Calculated properties

Formula; Symmetry; Case; Theory; Remark; Result
orthorhombic Zn3AgRh2(010) surface; Cmmm, no. 65; 19.0 Å film; r2SCAN; -; density of states N(E) averaged over approximately E_F ± 0.2 eV 0.238 states/eV per atom
cubic Ru2NbZr(110) surface; Fm-3m, no. 225; 9.0 Å film; HSE06; doubtful; density of states N(E) averaged over approximately E_F ± 0.2 eV 0.399 states/eV per atom
tetragonal SnCo2Zr2(100) surface; P4/mbm, no. 127; 7.1 Å film; LDA; -; density of states N(E) averaged over approximately E_F ± 0.2 eV 0.934 states/eV per atom
rhombohedral Al2CuAg2(11-20) surface; R3m, no. 160; 4.3 Å film; PBEsol; doubtful; density of states N(E) averaged over approximately E_F ± 0.2 eV 0.491 states/eV per atom
Sc2W2C3; C2/m; (001) surface, 10.3 Å film; r2SCAN; -; density of states N(E) averaged over approximately E_F ± 0.2 eV 0.614 states/eV per atom
L10 AuCu; P4/mmm; (101) surface, 6.6 Å film; r2SCAN+SOC; -; density of states N(E) averaged over approximately E_F ± 0.2 eV 0.314 states/eV per atom
trigonal GaNi4Zr2Sb(10-10) surface; P-3m1, no. 164; 7.1 Å film; mTASK; -; density of states N(E) averaged over approximately E_F ± 0.2 eV 0.682 states/eV per atom
tetragonal CuTi3(110) surface; P4/mmm, no. 123; 6.1 Å film; LDA; -; density of states N(E) averaged over approximately E_F ± 0.2 eV 1.793 states/eV per atom
ZrPd2Cu; I4/mmm; (100) surface, 7.9 Å film; BEEF-vdW; -; density of states N(E) averaged over approximately E_F ± 0.2 eV 0.926 states/eV per atom
tetragonal SnCo8; I4/mmm, no. 139; -; PBEsol; -; "density of states N(E) averaged over approximately E_F ± 0.2 eV 0.990 states/eV per atom; degree of spin polarisation around E_F -55.79 %; Voigt–Reuss–Hill shear modulus 92.51 GPa; polycrystalline Young's modulus (Hill) 241.3 GPa; stiffness matrix element C11 327.6 GPa; stiffness matrix element C12 126.7 GPa"
AlZn2CaSi; -; (100)-oriented film, about 12 Å thick ({100} on the underlying tetragonal axes), with Sr for the outermost Ca; PBEsol; -; density of states N(E) averaged over approximately E_F ± 0.2 eV 0.359 states/eV per atom
Rh8Cu; I4/mmm; -; BEEF-vdW; -; density of states N(E) averaged over approximately E_F ± 0.2 eV 1.742 states/eV per atom
CV2; -; (110)-oriented film, about 7 Å thick, with Ti for the outermost V; TASK; -; density of states N(E) averaged over approximately E_F ± 0.2 eV 0.741 states/eV per atom
tetragonal ZnPd4Ti4(001) surface; I4/mmm, no. 139; 3.8 Å film; r2SCAN+SOC; -; density of states N(E) averaged over approximately E_F ± 0.2 eV 1.201 states/eV per atom
monoclinic Sn3AsTe2; C2/m, no. 12; -; HISS+SOC; -; density of states N(E) averaged over approximately E_F ± 0.2 eV 0.390 states/eV per atom
monoclinic VTeSe4; C2/m, no. 12; -; r2SCAN+D3(BJ); -; "density of states N(E) averaged over approximately E_F ± 0.2 eV 0.235 states/eV per atom; degree of spin polarisation around E_F 55.03 %; largest atomic spin magnetic moment 1.536 Bohr magnetons"
tetragonal Cu4Pt5Mo; P4/mmm, no. 123; -; vdW-DF2; -; density of states N(E) averaged over approximately E_F ± 0.2 eV 0.714 states/eV per atom
tetragonal Cu2MoTi5(100) surface; I4/mmm, no. 139; 6.7 Å film; PBEsol; -; density of states N(E) averaged over approximately E_F ± 0.2 eV 1.418 states/eV per atom
ZnPt2Rh; -; (100)-oriented film, about 8 Å thick ({110} on the underlying tetragonal axes), with Ni for the outermost Pt; LDA; -; density of states N(E) averaged over approximately E_F ± 0.2 eV 1.224 states/eV per atom
hexagonal Ni3SrGe2(10-10) surface; P63/mmc, no. 194; 10.4 Å film; r2SCAN; -; density of states N(E) averaged over approximately E_F ± 0.2 eV 0.751 states/eV per atom
Heusler CuNi2Sb(110) surface; -; 6.3 Å film; BLYP; -; density of states N(E) averaged over approximately E_F ± 0.2 eV 0.779 states/eV per atom
HfPdSi; P-62m; -; HSE06; -; density of states N(E) averaged over approximately E_F ± 0.2 eV 0.277 states/eV per atom
tetragonal Ag4YLa5(110) surface; P4/mmm, no. 123; 10.6 Å film; MS0; -; density of states N(E) averaged over approximately E_F ± 0.2 eV 1.106 states/eV per atom
Pt4Au5; I4/mmm; (110) surface, 18.1 Å film; r2SCAN; -; density of states N(E) averaged over approximately E_F ± 0.2 eV 0.730 states/eV per atom
tetragonal Zn4Pd5Ta(110) surface; P4/mmm, no. 123; 4.0 Å film; r2SCAN; -; density of states N(E) averaged over approximately E_F ± 0.2 eV 0.562 states/eV per atom
monoclinic TaTi5N6(010) surface; C2/m, no. 12; 13.5 Å film; r2SCAN+D3(BJ)-ATM+SOC; -; density of states N(E) averaged over approximately E_F ± 0.2 eV 0.416 states/eV per atom
tetragonal AuZr3; P4/mmm, no. 123; -; r2SCAN; -; density of states N(E) averaged over approximately E_F ± 0.2 eV 0.745 states/eV per atom
tetragonal GaTi(001) surface; I41/amd, no. 141; 4.8 Å film; r2SCAN; -; density of states N(E) averaged over approximately E_F ± 0.2 eV 1.349 states/eV per atom
tetragonal Ni3PtFe2Mn4; P4mm, no. 99; -; r2SCAN; doubtful: it relaxed to a cell whose proportions differ from the given one's by over 8%; "density of states N(E) averaged over approximately E_F ± 0.2 eV 0.621 states/eV per atom; degree of spin polarisation around E_F -56.09 %; Voigt–Reuss–Hill shear modulus 73.94 GPa; polycrystalline Young's modulus (Hill) 190.5 GPa; stiffness matrix element C11 255.8 GPa; stiffness matrix element C12 79.42 GPa"
Ni8SnAs2; P-1; (001) surface, 6.0 Å film; r2SCAN; -; density of states N(E) averaged over approximately E_F ± 0.2 eV 0.978 states/eV per atom
Sc3SnO; P4/mbm; (101) surface, 12.7 Å film; BEEF-vdW; -; density of states N(E) averaged over approximately E_F ± 0.2 eV 0.990 states/eV per atom
orthorhombic SnFe2PbO6(010) surface; Pmn21, no. 31; 11.0 Å film; PBEsol; not the ground state; "density of states N(E) averaged over approximately E_F ± 0.2 eV 0.527 states/eV per atom; degree of spin polarisation around E_F -63.07 %; largest atomic spin magnetic moment 2.954 Bohr magnetons"